First-principles data

clean TiN(100), reaction [C4H9S]* + Ru(EtCp)2 → EtCp* + [C4H9S]Ru(EtCp) (Ru(EtCp)2 = bis(ethylcyclopentadienyl)ruthenium) at a full inhibitor layer of butanethiol (bound by BuSH → C4H9S* + ½ H2; 5.6 per nm²), 1.78 nm² periodic slab, gas held at 10 Pa by transition-state theory on optB88-vdW//r²SCAN+rVV10 (remark: not checked against measurements; from a constrained structure, not a true saddle; its electronic state is in doubt; the final products' energy is unknown; the reference layer relaxed to a lower form; with estimated vibrations) -> base-10 logarithm of the per-site net rate in s⁻¹ at 150 °C, assuming no competing reactions -85.8, base-10 logarithm of the per-site net rate in s⁻¹ at 250 °C, assuming no competing reactions -69.6, base-10 logarithm of the per-site net rate in s⁻¹ at 350 °C, assuming no competing reactions -58.5
the gas-phase reaction GaEt3 + HF → GaEt2F + C2H6 by r²SCAN-D4//PBE0-D3(BJ) -> ΔH(298 K) of reaction -136.7 kJ mol⁻¹
gaseous V(SH)4, name: tetrakis(sulfanyl)vanadium by ωB97M-V without VV10//ωB97X-D3(BJ) -> μ_tot 0.01 D
a-In–Ga–Zn–O with cation ratio In:Ga:Zn = 1:4:1, Zn atom (bonded to 5 O at 1.92 to 2.17 Å), defect-free, melt-quenched sample 2 by r²SCAN with semicore states (remark: such values missed their lab check; a learned potential made the glass) -> ⁶⁷Zn quadrupolar coupling constant C_Q 19.9 MHz
transition state of the gas-phase ligand exchange MoCp2Cl2 + AlH3 → MoHCp2Cl + AlH2Cl, on the S = 0 spin surface by ωB97X-D3(BJ) -> length of the developing aluminum–chlorine bond 2.20 Å, Mayer bond order of the developing aluminum–chlorine bond 0.83
Mg impurity at the Sigma 3 (112) symmetric tilt boundary about [11̄0] in bcc Mo, solute concentration at the boundary of 1 atom/0.73 nm² by RPBE (remark: only its sign in r2SCAN was checked against measurements) -> solute-induced change in the work of separation per solute atom in the Rice-Wang model, solute staying where cleavage leaves it (negative = embrittling) -1.31 eV
B-doped layered hexagonal AlN (8.33% of cation sites, layers held flat), εxx = εyy = +1% referred to the wurtzite phase's (0001) plane, one SQS realization, Al₄₄B₄N₄₈ by DFT-PBEsol (remark: not checked against measurements) -> cell parameter a 3.100 Å, lattice constant c 4.494 Å
interstitial H near the Si(001)/HfO₂ interface, 7.9 Å into the Si from interface 2, the lower (001) face of Si against HfO2, bonded to 2 Si at charge +1, bonded to 1 Si at charge -1 by DFT-HSE06 (remark: one site in one model; its depth differs with its charge; this method missed its lab check) -> energy of the +1/-1 charge transition level above the valence-band maximum of silicon 0.81 eV, trap level depth Ec − Et for the +1/-1 transition, relative to Ec of silicon 0.32 eV, +1/-1 CTL referenced to the VBM of amorphous HfO₂ 3.58 eV, separation between the amorphous HfO₂ conduction-band edge and the +1/-1 trap level, EC − Et 1.97 eV
breaking of the Ge-O bond in a cluster model of SiGe oxide, Ge(OH)₃-OSi(OH)₃, on reaction with HF in the aqueous phase, with 3 extra explicit water molecules and 1 M etchant, via an associative route by PBE0-D3(BJ)/SMD//B3LYP-D4 (remark: this method missed its lab check) -> free energy of the pre-reaction complex with respect to the isolated reactants at 25 °C 5.4 kJ mol⁻¹, first transition-state free energy referenced to the reactants at infinite separation (germanium–fluorine bond formation, 25 °C) 28.3 kJ mol⁻¹, ΔG of the first intermediate (adduct) vs. separated reactants at 25 °C 12.4 kJ mol⁻¹, G_rel of the 2nd TS (H transfer, 25 °C, reference: reactants at infinite separation) 14.9 kJ mol⁻¹, ΔG(separated reactants → adduct Int2) at 25 °C 16.3 kJ mol⁻¹, Gibbs energy ΔG of the Ge–O bond-breaking transition state TS3 at 25 °C referenced to infinitely separated reactants 24.4 kJ mol⁻¹
H_i at the Si₃N₄/GaN interface for both polarities of GaN, in the amorphous Si₃N₄ layer adjoining the N face of GaN, (0001̄), 2.5 Å away from interface 2, the +1 charge state binding to 1 N, the -1 state to 1 Si by HISS (remark: one site in one model; the H stays a proton, with its electrons on the stack's own atoms; its depth differs with its charge; the same calculation in HSE06 missed its lab check) -> effective correlation energy U (negative for negative-U behavior), charge state 0 -1.47 eV
H₂S adsorbed at the bare (100) facet of MgO, coverage 0.71 per nm², reacted: split into SH (on Mg) and H (on O), 1 S-H bond opened by HSE06-D3//r²SCAN+rVV10 (remark: not checked against measurements; other products may be lower) -> reaction energy for chemisorption from the gas, with reaction at the surface (negative = exothermic) -0.82 eV
Ga₂O₃ in the amorphous state, O atom (bonded to 3 Ga; 3.20 Å from the defect) at interstitial H (charge -1; as a hydroxyl; nearest metals Ga at 2.4 Å, Ga at 2.4 Å, Ga at 2.8 Å, Ga at 3.0 Å and Ga at 3.3 Å) by DFT-r2SCAN (remark: not checked against measurements; a learned potential made the glass; metals trap two of the electrons, and in HSE06 such forms are almost never as stable as charge +1; includes a lasting rearrangement of the glass; without the cell's charged background, about 0.2 eV higher per unit of positive charge; with the core hole its sign may differ) -> O 1s XPS binding energy shift (initial-state approximation) referenced to the mean of all O sites in the defect-free film -0.28 eV, O 1s binding energy shift in the initial-state approximation, relative to the same atom without the defect -0.21 eV
Br-substituted 2H-WS₂ (P63/mmc, 6.25% of the S sublattice, 2.3×10²¹ dopants/cm³), layered bulk crystal, periodic neutral dopants, pristine r2SCAN+rVV10 cell, no SOC by HSE06 on r²SCAN+rVV10 geometries (remark: not checked against measurements) -> Fermi level relative to the conduction band minimum in the rigid-band model of the undoped host with the same number of electrons 0.273 eV, DOS at the Fermi level in the rigid-band approximation (undoped host, same electron density) 1.5e+22 per eV per cm³
a-In–Ga–Zn–O with cation ratio In:Ga:Zn = 2:1:1, O atom (bonded to 2 In and 2 Zn; to 1 In and 3 Zn without the defect; 3.58 Å from the defect) at interstitial H (charge -1; as a hydroxyl; nearest metals Ga at 2.4 Å, In at 2.7 Å, In at 2.9 Å, Zn at 2.9 Å and In at 3.1 Å) by DFT-r2SCAN (remark: not checked against measurements; a learned potential made the glass; the structure isn't a minimum in HSE06; it may ionize in a larger cell; metals trap two of the electrons, and in HSE06 such forms are almost never as stable as charge +1; includes a lasting rearrangement of the glass; without the cell's charged background, about 0.2 eV higher per unit of positive charge; with the core hole its sign may differ) -> O 1s XPS binding energy shift (initial-state approximation) referenced to the mean of all O sites in the defect-free film -0.47 eV, O 1s binding energy shift in the initial-state approximation, relative to the same atom without the defect -0.97 eV
aqueous [MoCl(OH)(H2O)4]⁺, octahedral, quartet by ωB97M-V/SMD//B3LYP-D4 with no outer waters -> orbital energy of the HOMO -8.239 eV, LUMO energy (may be a diffuse state) 0.382 eV, implicit solvation energy -461.5 kJ mol⁻¹, magnitude of the dipole moment with the center of mass as origin 20.27 D
gas-phase dissociative ionization e⁻ + ZnMe(CF3) → Zn(CF3)⁺ + CH3 + 2 e⁻ by B2GP-PLYP-D3(BJ)//ωB97X-D3(BJ) (remark: not checked against measurements) -> thermodynamic threshold energy at 0 K 11.32 eV
Al/Sc-terminated Al₃Sc(111) with adsorbed Al(CH₃)₂Br by detailed balance with unit sticking on RPBE//rev-vdW-DF2 (remark: the same calculation in rev-vdW-DF2 missed its lab check on binding energies; some starts fell apart, so it may be short-lived) -> log10 of the desorption rate constant in s⁻¹ at 200 °C 11.8, log10 of the desorption rate constant in s⁻¹ at 300 °C 12.7, log10 of the desorption rate constant in s⁻¹ at 400 °C 13.3
4H-SiC(0001), with one OH on each top Si atom, etch step (*C)3Si(OH) + HF(g) + HF(g) → (*C)2SiF(OH) + *CH + HF(g) (HF breaking the Si-C back bond, with a second HF as the proton's relay), 0.98 nm² cell by transition-state theory on rev-vdW-DF2//r²SCAN+rVV10 (remark: r2SCAN+rVV10 missed its lab check on barriers; on the hexagonally stacked one of this polytype's two terraces) -> log10 k (k in s⁻¹, reaction from the adsorbed state, 25 °C) -42.4, log10 k (k in s⁻¹, reaction from the adsorbed state, 250 °C) -18.9, log10 k (k in s⁻¹, reaction from the adsorbed state, 600 °C) -6.4
aqueous cleavage of the Si-N bond of Si(NHSiH3)2F-NHSiH3 (a cluster model of silicon nitride) by NH2OH (by its O), with 3 extra explicit water molecules and 1 M etchant, via an associative route by ωB97M-V/SMD//B3LYP-D4 (remark: this method missed its lab check) -> ΔE_elec of the reactant complex vs. separated reactants -31.3 kJ mol⁻¹, ΔE‡_el (separated reactants → TS1, Si-O bond formation) -16.8 kJ mol⁻¹, electronic energy ΔE of the first intermediate (an adduct) with the separated reactants as zero -50.2 kJ mol⁻¹, electronic energy of the second saddle point (H transfer) relative to the separated-reactant asymptote 4.2 kJ mol⁻¹, ΔE_elec of INT2 (adduct) vs. separated reactants -42.5 kJ mol⁻¹, ΔE(IM3, adduct) relative to separated reactants -47.7 kJ mol⁻¹
gas-phase reaction MoOCl4 → MoOCl3 + Cl by PBE0-D3(BJ) -> interatomic distance from molybdenum to the chlorine atom of the leaving ligand in the reactant 2.279 Å, total Mayer-Wiberg bond order to the leaving ligand 0.87, relaxed force constant of the bond that breaks 211 N/m, sum of Bader atomic charges over the leaving ligand in the reactant -0.44 e, electronic dissociation energy to frozen fragments 283 kJ mol⁻¹
Ni3Sn [P63/mmc] by RPBE + Boltzmann transport (remark: the same calculation in r2SCAN missed its lab check) -> a-axis electron mean free path at 295 K, ρλ/ρph 10.6 nm, electron mean free path λ along c at 295 K, from the ρλ product and the phonon-limited resistivity 10.1 nm, current-weighted average electronic mean free path in the a direction at 295 K 11.6 nm, λe along c (current-weighted, T = 295 K) 11.3 nm
Al(N(CH₃)₂)2(Cp)* → Al(N(CH₃)₂)2* + (Cp)* on the Al/Ni-terminated NiAl(110) surface by harmonic transition-state theory on RPBE//rev-vdW-DF2 -> decadic logarithm of the forward rate coefficient in s⁻¹ at 200 °C 6.2, decadic logarithm of the forward rate coefficient in s⁻¹ at 300 °C 7.5, decadic logarithm of the forward rate coefficient in s⁻¹ at 400 °C 8.4, log₁₀(k_−1/s⁻¹), reverse step, per site with θ = 1 for each reacting adsorbate, T = 300 °C 6.4, log10 of the reactive sticking probability at 300 °C -10.9
TiO₂ in the rutile structure, (111) film strained 25% of the way to the lattice of RhO2, space group Imma, the ideal rutile cell's axes a ≤ b, single domain at 0 K and fixed strain by DFT-PBEsol (remark: the same calculation in r2SCAN+rVV10 missed its lab check; its symmetry isn't settled; undoped rutile TiO2 comes out much too soft) -> mean static relative permittivity 371, static εr perpendicular to the film surface 465, total (electronic + ionic) dielectric constant along a 227, static relative permittivity along the b axis 227, static k value in the c direction 660
monoclinic ZrO2 [P21/c], interstitial N by DFT-r2SCAN -> Q_Bader(N), q = +3 0.49 e, Q_Bader(N), q = +2 0.18 e, Q_Bader(N), q = +1 -0.16 e, Q_Bader(N), q = 0 -0.54 e, Q_Bader(N), q = -1 -0.90 e